A zirconium–oxygen divacancy in monoclinic zirconium dioxide [P21/c, #14] (charge -1, spin 1/2, on the O site with 3 Zr at a mean 2.09 Å, about C1 symmetry, nucleus: Zr with 7 O at 2.05 to 2.27 Å, 4.63 Å from the atom with the most spin) was studied in r2SCAN on HSE06 geometries (remark: this charge is never the stable one; the isotropic part lacks core polarization; in a test radical the isotropic part was over 25% off the all-electron value), where its axial ⁹¹Zr hyperfine coupling b (A∥ = a + 2b) equals -0.99 MHz.